{"formula": "ZrPt3Si4", "sg": "Pm", "case": "As substitutional on Si (As_Si) (site 3 of 4), substitution level 1/16", "xc": "DFT (PBE)", "substitution energy [eV]": 0.24}
{"formula": "HfSnS2Se2", "sg": "P3m1", "case": "Ga substitutional on Sn (Ga_Sn), substitution level 1/4", "xc": "DFT-LDA", "remark": "doubtful: it includes the strain energy of another functional's geometry", "substitution energy [eV]": 0.17}
{"formula": "Be4TeO7", "sg": "F-43m", "case": "Ga substituting for Be, 1 in 16", "xc": "DFT (PBE)", "remark": "doubtful", "substitution energy [eV]": 3.06}
{"formula": "Sc5AlN6", "sg": "C2/m", "case": "Mn substituting for Sc (site 1 of 3), 1 in 15", "xc": "DFT-LDA", "remark": "doubtful", "substitution energy [eV]": 3.82}
{"formula": "WMoS2Se2", "sg": "P-6m2", "case": "Sb substituting for W, 1 in 4", "xc": "DFT (PBE)", "remark": "doubtful: it includes the strain energy of another functional's geometry", "substitution energy [eV]": 4.81}
{"formula": "HfCr3N4", "sg": "Pm-3m", "case": "Zr substituting for Cr, 1 in 12", "xc": "MACE-MPA-0 (machine-learned potential)", "remark": "not the ground state", "substitution energy [eV]": -2.78}
{"formula": "In3GaSe3S", "sg": "P3m1", "case": "P substitutional on S (P_S), substitution level 1/4", "xc": "SevenNet-l3i5+D3(BJ) (machine-learned potential)", "substitution energy [eV]": 1.78}
{"formula": "YCoGa5", "sg": "P4/mmm", "case": "Ni substitutional on Co (Ni_Co), substitution level 1/4", "xc": "DFT (PBEsol)", "remark": "doubtful: it includes the strain energy of another functional's geometry", "substitution energy [eV]": 0.06}
{"formula": "TaVC2", "sg": "R-3m", "case": "Mo substitutional on Ta (Mo_Ta), substitution level 1/7", "xc": "r2SCAN meta-GGA", "substitution energy [eV]": 1.41}
{"formula": "delafossite AgInO2", "sg": "R-3m", "case": "Cl substituting for O, 1 in 14", "xc": "SevenNet-l3i5 (machine-learned potential)", "substitution energy [eV]": 1.55}
{"formula": "ZnSnSi2O7", "sg": "C2", "case": "Sb substitutional on Si (Sb_Si), substitution level 1/6", "xc": "DFT (PBEsol)", "remark": "doubtful", "substitution energy [eV]": 6.15}
{"formula": "TiIrO4", "sg": "Cmmm", "case": "Cl substitutional on O (Cl_O) (next to 1 Ir and 2 Ti), substitution level 1/16", "xc": "MACE-MPA-0 (machine-learned potential)", "substitution energy [eV]": 1.59}